When CaPt5 [No. 191] is calculated with r2SCAN+SOC + Boltzmann transport (remark: the same calculation in r2SCAN missed its lab check), the phonon-limited electrical resistivity along a at 673 K is 68.2 μΩ·cm, the electron-phonon resistivity at 673 K along [001] is 47.6 μΩ·cm and the directionally averaged electron-phonon resistivity at 673 K is 59.6 μΩ·cm. We ran r2SCAN + Boltzmann transport on In [I4/mmm] and found that its phonon-limited electrical resistivity along a at 673 K is 22.6 μΩ·cm, its electron-phonon resistivity at 673 K along [001] is 24.2 μΩ·cm and its directionally averaged electron-phonon resistivity at 673 K is 23.1 μΩ·cm. When CSnTi2 MAX phase is calculated with r2SCAN + Boltzmann transport (remark: this method missed its lab check), the phonon-limited electrical resistivity along a at 673 K is 28.9 μΩ·cm, the electron-phonon resistivity at 673 K along [001] is 72.0 μΩ·cm and the directionally averaged electron-phonon resistivity at 673 K is 36.1 μΩ·cm. We ran RPBE + Boltzmann transport on delta-Ga3Ni5 (with the a axis shorter than b) (remark: the same calculation in r2SCAN missed its lab check) and found that its phonon-limited electrical resistivity along a at 673 K is 34.2 μΩ·cm, its phonon-limited electrical resistivity along b at 673 K is 46.8 μΩ·cm, its electron-phonon resistivity at 673 K along [001] is 37.6 μΩ·cm and its directionally averaged electron-phonon resistivity at 673 K is 38.8 μΩ·cm. When Pt8Ti [No. 139] is calculated with PBEsol + Boltzmann transport (remark: the same calculation in r2SCAN missed its lab check), the phonon-limited electrical resistivity along a at 673 K is 24.7 μΩ·cm, the electron-phonon resistivity at 673 K along [001] is 22.0 μΩ·cm and the directionally averaged electron-phonon resistivity at 673 K is 23.7 μΩ·cm. We ran PBEsol + Boltzmann transport on LiBi [P4/mmm] (remark: the same calculation in r2SCAN missed its lab check) and found that its phonon-limited electrical resistivity along a at 673 K is 17.3 μΩ·cm, its electron-phonon resistivity at 673 K along [001] is 44.7 μΩ·cm and its directionally averaged electron-phonon resistivity at 673 K is 21.7 μΩ·cm. We ran r2SCAN + Boltzmann transport on CaCu5-type Cu5La [No. 191] (remark: this method missed its lab check; the phonons aren't converged) and found that its phonon-limited electrical resistivity along a at 673 K is 74.4 μΩ·cm, its electron-phonon resistivity at 673 K along [001] is 33.2 μΩ·cm and its directionally averaged electron-phonon resistivity at 673 K is 52.6 μΩ·cm. When LiPt [P-6m2] is calculated with RPBE + Boltzmann transport (remark: the same calculation in r2SCAN missed its lab check), the phonon-limited electrical resistivity along a at 673 K is 8.27 μΩ·cm, the electron-phonon resistivity at 673 K along [001] is 27.5 μΩ·cm and the directionally averaged electron-phonon resistivity at 673 K is 10.8 μΩ·cm. We ran PBEsol + Boltzmann transport on δ-Al3Ni2 (remark: the same calculation in r2SCAN missed its lab check) and found that its phonon-limited electrical resistivity along a at 673 K is 11.5 μΩ·cm, its electron-phonon resistivity at 673 K along [001] is 16.3 μΩ·cm and its directionally averaged electron-phonon resistivity at 673 K is 12.8 μΩ·cm. We ran RPBE + Boltzmann transport on CuS2 [No. 58] (remark: the same calculation in r2SCAN missed its lab check) and found that its phonon-limited electrical resistivity along a at 673 K is 52.9 μΩ·cm, its phonon-limited electrical resistivity along b at 673 K is 82.2 μΩ·cm, its electron-phonon resistivity at 673 K along [001] is 73.9 μΩ·cm and its directionally averaged electron-phonon resistivity at 673 K is 67.2 μΩ·cm. We ran PBEsol + Boltzmann transport on Rh2Si [Pnma] (remark: the same calculation in r2SCAN missed its lab check; the mean free path is too short for Boltzmann transport to be reliable) and found that its phonon-limited electrical resistivity along a at 673 K is 98.5 μΩ·cm, its phonon-limited electrical resistivity along b at 673 K is 123 μΩ·cm, its electron-phonon resistivity at 673 K along [001] is 84.8 μΩ·cm and its directionally averaged electron-phonon resistivity at 673 K is 99.8 μΩ·cm. We ran r2SCAN + Boltzmann transport on Ni2ScSi2 [No. 139] (remark: this method missed its lab check) and found that its phonon-limited electrical resistivity along a at 673 K is 48.8 μΩ·cm, its electron-phonon resistivity at 673 K along [001] is 26.0 μΩ·cm and its directionally averaged electron-phonon resistivity at 673 K is 37.8 μΩ·cm. When D022 Al3Nb [No. 139] (D022 structure) is calculated with PBEsol + Boltzmann transport (remark: the same calculation in r2SCAN missed its lab check), the phonon-limited electrical resistivity along a at 673 K is 61.6 μΩ·cm, the electron-phonon resistivity at 673 K along [001] is 37.4 μΩ·cm and the directionally averaged electron-phonon resistivity at 673 K is 50.7 μΩ·cm. When CNb2Sn MAX phase is calculated with PBEsol + Boltzmann transport (remark: the same calculation in r2SCAN missed its lab check), the phonon-limited electrical resistivity along a at 673 K is 30.5 μΩ·cm, the electron-phonon resistivity at 673 K along [001] is 64.9 μΩ·cm and the directionally averaged electron-phonon resistivity at 673 K is 37.1 μΩ·cm. When Pd2B [Pnnm] is calculated with PBEsol + Boltzmann transport (remark: the same calculation in r2SCAN missed its lab check), the phonon-limited electrical resistivity along a at 673 K is 23.9 μΩ·cm, the phonon-limited electrical resistivity along b at 673 K is 17.7 μΩ·cm, the electron-phonon resistivity at 673 K along [001] is 54.1 μΩ·cm and the directionally averaged electron-phonon resistivity at 673 K is 25.7 μΩ·cm. When Ca2MgPt2 [No. 71] is calculated with r2SCAN+SOC + Boltzmann transport (remark: the same calculation in r2SCAN missed its lab check), the phonon-limited electrical resistivity along a at 673 K is 21.5 μΩ·cm, the phonon-limited electrical resistivity along b at 673 K is 27.9 μΩ·cm, the electron-phonon resistivity at 673 K along [001] is 32.5 μΩ·cm and the directionally averaged electron-phonon resistivity at 673 K is 26.5 μΩ·cm. When B2Mo3 [No. 127] is calculated with r2SCAN + Boltzmann transport (remark: this method missed its lab check), the phonon-limited electrical resistivity along a at 673 K is 48.0 μΩ·cm, the electron-phonon resistivity at 673 K along [001] is 71.3 μΩ·cm and the directionally averaged electron-phonon resistivity at 673 K is 53.9 μΩ·cm. We ran RPBE + Boltzmann transport on Nb3Be2 [P4/mbm] (remark: the same calculation in r2SCAN missed its lab check; the mean free path is too short for Boltzmann transport to be reliable) and found that its phonon-limited electrical resistivity along a at 673 K is 117 μΩ·cm, its electron-phonon resistivity at 673 K along [001] is 68.4 μΩ·cm and its directionally averaged electron-phonon resistivity at 673 K is 94.4 μΩ·cm. When Laves phase Cu3Mg2Si is calculated with r2SCAN + Boltzmann transport (remark: this method missed its lab check), the phonon-limited electrical resistivity along a at 673 K is 25.0 μΩ·cm, the electron-phonon resistivity at 673 K along [001] is 11.0 μΩ·cm and the directionally averaged electron-phonon resistivity at 673 K is 17.6 μΩ·cm. When GeNi2Sr [No. 194] is calculated with RPBE + Boltzmann transport (remark: the same calculation in r2SCAN missed its lab check), the phonon-limited electrical resistivity along a at 673 K is 20.9 μΩ·cm, the electron-phonon resistivity at 673 K along [001] is 260 μΩ·cm and the directionally averaged electron-phonon resistivity at 673 K is 30.2 μΩ·cm. When Au3Zr [No. 59] (with the a axis shorter than b) is calculated with RPBE + Boltzmann transport (remark: the same calculation in r2SCAN missed its lab check), the phonon-limited electrical resistivity along a at 673 K is 82.5 μΩ·cm, the phonon-limited electrical resistivity along b at 673 K is 48.9 μΩ·cm, the electron-phonon resistivity at 673 K along [001] is 103 μΩ·cm and the directionally averaged electron-phonon resistivity at 673 K is 70.9 μΩ·cm. When LiNi2Sn [Fm-3m] is calculated with RPBE + Boltzmann transport (remark: the same calculation in r2SCAN missed its lab check; the lattice has imaginary phonons at 295 K in one or more functionals), the ρph(673 K) is 23.1 μΩ·cm. When Ni2Si2Y [No. 139] is calculated with r2SCAN+SOC + Boltzmann transport (remark: the same calculation in r2SCAN missed its lab check), the phonon-limited electrical resistivity along a at 673 K is 47.1 μΩ·cm, the electron-phonon resistivity at 673 K along [001] is 26.6 μΩ·cm and the directionally averaged electron-phonon resistivity at 673 K is 37.5 μΩ·cm. When Ca2MgPd2 [Immm] is calculated with r2SCAN+SOC + Boltzmann transport (remark: the same calculation in r2SCAN missed its lab check), the phonon-limited electrical resistivity along a at 673 K is 14.2 μΩ·cm, the phonon-limited electrical resistivity along b at 673 K is 17.0 μΩ·cm, the electron-phonon resistivity at 673 K along [001] is 21.0 μΩ·cm and the directionally averaged electron-phonon resistivity at 673 K is 17.0 μΩ·cm.